Al2O3 on (0001) GaN, Ga atom (bonded to 4 N at 1.85 to 1.98 Å; 3.1 Å from the defect's centre; 4.2 Å into the GaN from the interface at the N face (000-1) of GaN) at a Ga vacancy (charge -2; spin moment 1 μB; 4.2 Å into the GaN from the interface at the N face (000-1) of GaN) in a stack; HSE06 hybrid DFT (remark: one small model of the interface; the glass has partly ordered); Ga IAO charge (ground state) 0.85 e